(NH4)2CO3·H2O (Pnma); r²SCAN+SOC; spin-splitting energy ΔE (VB): 0.00 meV; coefficient α of the SOC-induced valence-band spin splitting: 0.00 eV Å; spin splitting of the conduction band: 0.00 meV; conduction band spin splitting parameter α_c: 0.00 eV Å